Calculated properties

Within RPBE on rescaled r2SCAN geometries, a substrate-free layer, 3.07 nm thick, parallel to the (111) plane of CoSi2 (Fm-3m, no. 225) (slab of 30 atomic layers cleaved to leave Si 0.77 Å above the underlying Co plane on each face, upper face carrying an ordered array of 8.2 F adatoms per nm²) (remark: not checked against measurements) is found to have an E_ads per F atom (vs. ½ F2, negative = exothermic, ZPE excluded) of -3.71 eV.
the reaction SiF4* → SiF3* + F* on Si-terminated tetragonal MoSi2(112) precovered with 14.5 F per nm² (1.24 nm² cell) was studied in harmonic transition-state theory on optB88-vdW//rev-vdW-DF2 (remark: the same calculation in rev-vdW-DF2 missed its lab check on clean surfaces' barriers; the layer has a lower arrangement that the search missed; the surface itself rearranges; counts from the reactant's rearranged layer; the top may be too high, as its layer is in a higher form than the reactant's; may include a further rebuilding of the surface; only an estimate, as no saddle converged), where its log10(reaction probability per collision from the gas) at 300 °C, site blocking by the layer ignored equals -29.8.
An O atom (bonded to 2 In and 1 Ga; 2.75 Å from the defect) at interstitial H (charge +1; as a hydroxyl; nearest metals Zn at 2.4 Å, Zn at 2.4 Å, In at 2.5 Å, Ga at 2.6 Å and Ga at 2.9 Å) in amorphous InGaZnO4 (cooled at 3 K/ps) was studied in DFT (r2SCAN) (remark: such values missed their lab check; a learned potential made the glass; includes a lasting rearrangement of the glass), where its C_Q(¹⁷O) equals 4.89 MHz and its quadrupolar asymmetry equals 0.19.
The recoil ejection of Hf from the surface of fluorinated monoclinic HfO2(001), with 7.6 bridging F per nm² (kick along the outward normal to the Hf atom, which has 4 Hf-O and 2 Hf-F bonds to the surface and lies 1.13 Å below the highest atom, 1.06 nm² cell at 0 K, one trajectory after a recoil of 17.35 eV) was studied in r2SCAN molecular dynamics (remark: may be off, as the trajectory didn't conserve energy well), where its Hf kinetic energy perpendicular to the surface at 13.72 fs equals 14.71 eV, its Hf kinetic energy perpendicular to the surface at 25.44 fs equals 12.10 eV, its Hf kinetic energy perpendicular to the surface at 41.09 fs equals 9.49 eV, its Hf kinetic energy perpendicular to the surface at 58.63 fs equals 7.22 eV, its Hf kinetic energy perpendicular to the surface at 76.63 fs equals 4.49 eV and its Hf kinetic energy perpendicular to the surface at 103.55 fs equals 2.30 eV.
Within B3LYP-D4/C-PCM, the aqueous SiCl(OH)2-Cl + H2O reaction (Si-Cl cleavage) (associative reaction in pure water with 3 more waters included explicitly) (remark: this method missed its lab check) is found to have a ΔG(lower → upper point) at T = 25 °C using the barrier-determining pair from ωB97M-V of 41.6 kJ/mol.
the reaction cyclo[CH2CH2CH2CH2CH2CH]* → cyclo[CH2CH2CH2CH2CHCH]* + H* on Si-terminated TiSi(210) (axes b < c < a) was studied in harmonic transition-state theory on r2SCAN+rVV10//rev-vdW-DF2 (remark: the same calculation in rev-vdW-DF2 missed its lab check on barriers), where its log10 of the rate constant of the forward reaction in s⁻¹ at 200 °C equals 5.4, its log10 of the rate constant of the forward reaction in s⁻¹ at 300 °C equals 6.9, its log10 of the rate constant of the forward reaction in s⁻¹ at 400 °C equals 7.9 and its lg(k_rev/s⁻¹) at 300 °C, site-normalised, unit coverages equals 7.5.
the gas-phase reaction BiI → Bi + I was studied in CCSD(T)//PBE0-D3(BJ) (remark: not checked against measurements; spin-orbit coupling is treated only roughly), where its enthalpy of bond dissociation at 298 K equals 189.0 kJ/mol.
a free-standing (010) slab of monoclinic (P21/c) ZrO2 with 6 cation layers (HCl adsorbed on both faces, 1 per 27 Å² on each) was studied in HSE06 on r2SCAN+rVV10 geometries (remark: not checked against measurements; sensitive to the arrangement of H; the k-mesh can miss a band edge), where its mean ionization potential (IP) of the top and bottom surfaces equals 8.69 eV, its depth of the conduction band minimum below the vacuum level, averaged over both faces equals 3.73 eV and its calculated band gap (counting any surface states) equals 4.96 eV.
Mg on La's site next to a vacancy of La in hexagonal La2O3 (P-3m1) (in the lowest form on its migration path) was studied in hybrid DFT (HSE06) (remark: the pair may not be bound; a rival form or path lies close; not checked against measurements), where its relaxation volume in charge state -4 with the Fermi level at the valence band maximum equals 6.1 Å^3 and its ΔV_rel (q = -4, EF = EC) equals 2.7 Å^3.
Within harmonic transition-state theory on r2SCAN+rVV10//rev-vdW-DF2, the elementary step HCO* + * → CO* + H* on Ni(111) (remark: the same calculation in rev-vdW-DF2 missed its lab check on barriers) is found to have a log10 of the rate constant of the forward reaction in s⁻¹ at 200 °C of 11.8, a log10 of the rate constant of the forward reaction in s⁻¹ at 300 °C of 12.1, a log10 of the rate constant of the forward reaction in s⁻¹ at 400 °C of 12.2 and a lg(k_rev/s⁻¹) at 300 °C, site-normalised, unit coverages of 0.4.
P in place of one Si atom 5.4 Å below the Si-terminated C49-TiSi2(021) surface (axes a < c < b) was studied in BEEF-vdW on rescaled rev-vdW-DF2 geometries (remark: the same calculation in rev-vdW-DF2 missed its lab check on pure metals; the real surface would probably be partly covered by its own adatoms), where its P-on-Si defect formation energy E_f (chemical potentials: gas-phase PH3 − 3/2 H2 for P, elemental solid for Si) equals -0.41 eV.
A Ga atom (bonded to 5 O and 1 H; to 5 O without the defect; 2.03 Å from the defect) at interstitial H (charge -1; as H on metal; nearest metals Ga at 1.6 Å, Ga at 2.0 Å, Ga at 2.4 Å, In at 3.1 Å and Ga at 3.2 Å) in amorphous In-Ga oxide (In:Ga = 1:5) was studied in LAK on r2SCAN geometries (remark: such values missed their lab check; a learned potential made the glass; usually not the lowest form at this charge; the sign means little, as η is near 1), where its C_Q (e²qQ/h) of ⁷¹Ga equals 12.5 MHz.
Within rev-vdW-DF2//r2SCAN+rVV10, the reaction HfCp(NMe2)3 → Hf(C5H5)(NMe2)2* + NMe2* (HfCp(NMe2)3 = (cyclopentadienyl)tris(dimethylamido)hafnium) on bare TiN(100) (1.16 nm² cell) (remark: r2SCAN+rVV10 missed its lab check on barriers; a higher saddle may lie on the way; crowded by its periodic images) is found to have a transition-state energy relative to the adsorbed state of 0.88 eV and an apparent activation energy relative to the separated reactants of -0.77 eV.
Within r2SCAN+rVV10, the ligand transfer F* + B(CH3)3 → CH3* + BF(CH3)2, which hands CH3 to a top Zn atom (originally bonded to 4 F and 1 O) on fluorinated hexagonal wurtzite (P6_3mc) ZnO(10-10) with 11.9 F/nm² (simulation cell with a 1.34 nm² cross-section parallel to the surface) (remark: the surface is metastable, as it has a lower form) is found to have a length of the newly formed C-Zn bond in the product of 2.13 Å.
Within hybrid DFT (HSE06), missing O atom with N added, near the boundary of amorphous HfO2 on amorphous In3GaZn2O8 (6.4 Å into the a-In3GaZn2O8 from interface 1) (remark: one site in one model; a lower structure may be missing; includes a wider rearrangement of the stack; not checked against measurements) is found to have a dissociation energy for release of a free N atom, defect charge q = +2 in both initial and final states of 1.64 eV, a nitrogen binding energy (positive when bound, relative to the free atom) for EF at the top of the valence band of amorphous In3GaZn2O8 of 2.78 eV and a binding energy of N relative to a free N atom (positive if bound), Fermi level at midgap of amorphous In3GaZn2O8 of 1.65 eV.
Within rev-vdW-DF2//r2SCAN+rVV10, initially bare W(110), after adsorbing 14.2 H per nm² (0.85 nm² cell) (remark: r2SCAN+rVV10 missed its lab check on level shifts) is found to have a surface work function of 4.61 eV and a work function change relative to the unmodified surface of -0.39 eV.
CuTlSe2 (I-42d, no. 122) (r2SCAN-relaxed structure) was studied in DFT (r2SCAN) (remark: its Fermi surface is small, so slight doping could change this greatly; it has a gap, or nearly one, in some functional, so may be no metal), where its mean Fermi velocity vF equals 2.41 ×10⁵ m/s.
Within ωB97X-D3(BJ), gaseous Co(MeCp)(CO)⁺ (quartet, cation of: carbonyl(methylcyclopentadienyl)cobalt) (remark: a ground state's spin is unsure) is found to have an E_ZPE of 3.268 eV.
gaseous Cu(PMe3) (name: (trimethylphosphine)copper) was studied in CCSD(T)//ωB97X-D3(BJ) (remark: not checked against measurements), where its ionization energy without geometry relaxation equals 5.21 eV, its AIE equals 5.12 eV, its adiabatic EA with the anion optimized to a complex of weakly interacting fragments equals 0.61 eV and its vertical electron detachment energy of the weakly bound anionic fragment complex equals 1.46 eV.
Within r2SCAN+rVV10//rev-vdW-DF2, the reaction Mo(N(CH3)2)(NH3)* → Mo(HN(CH3)2)(NH2)* on Mo/N-terminated β-Mo2N(001) (remark: this method puts whole depositions too far uphill) is found to have an energy of reaction with all species adsorbed separately of -0.08 eV.
the gas-phase dissociation RhCp(CO)(PMe3) → RhCp(PMe3) + CO was studied in B2GP-PLYP-D3(BJ)//ωB97X-D3(BJ) (remark: not checked against measurements; a ground state's spin is unsure), where its BDE(0 K) equals 3.04 eV.
Within r2SCAN+rVV10, an otherwise bare NiSi(010) slab (Pnma, with b the smallest lattice parameter) carrying 0.9 I adatoms per nm² (simulation cell with a 1.13 nm² cross-section parallel to the surface) (remark: from a provisional projection; the starting surface has a lower form) is found to have an arithmetic mean of the I-Si ICOHP over added I atoms bonded to 1 Si of -4.91 eV and an ICOBI_avg (I–Si) for added I with 1 I–Si bonds of 0.84.
Within r2SCAN+rVV10 + SOC, S site substituted by O2 in free-standing 2D 1T-ZrS2 (remark: the same atoms are lower as another defect; one charge is never the lowest in HSE06 (negative U); such values missed their lab check) is found to have a double donor level (2+/+) above Ev of -0.12 eV, a double donor level (2+/+) below Ec of 1.61 eV, an ε(+2/+1) vs. vacuum of -6.88 eV, a donor level (+/0) above Ev of -0.51 eV, a donor ionization energy (+/0) of 2.01 eV and an ε(+1/0) vs. vacuum of -7.27 eV.
A Hg atom occupying a Ga lattice site (Hg_Ga) in GaN (spin state with total moment 2 μB for defect charge +1 and 1 μB for defect charge 0) was studied in hybrid DFT (HSE06), where its mass-weighted atomic displacement between the relaxed +1 and 0 charge states equals 2.27 amu^½ Å and its largest atomic displacement between the +1 and 0 charge states equals 0.14 Å.